DFT results

## In$_{2}$GaP$_{3}$ (indium gallium phosphide) (Imm2), uniaxial strain ε = +1.5% along [100]
LDA results
m$_{e}$*: 0.07 m_e

## InSe (indium selenide), atomically thin sheet, -0.75% in-plane biaxial strain
PBEsol results
m$_{e}$*: 0.18 m_e

## Sn$_{2}$PO$_{4}$Cl (Ama2)
PBE results
remark: doubtful
m$_{e}$*: 0.56 m_e

## HfZr3S8 (P-43m)
PBEsol results
m$_{e}$*: 0.36 m_e

## BaSrZr2O6 (Fm-3m)
PBEsol results
m$_{e}$*: 0.48 m_e

## cubic PbCsBr$_{3}$ (Pm-3m)
PBE results
m$_{e}$*: 0.22 m_e

## Zn$_{7}$HgSe$_{4}$S$_{4}$ (Pm), +1% (001) biaxial strain
PBE results
m$_{e}$*: 0.11 m_e

## NaLaHf2O6 (I-42m), -1% uniaxial strain along [001]
PBEsol results
remark: doubtful
m$_{e}$*: 1.12 m_e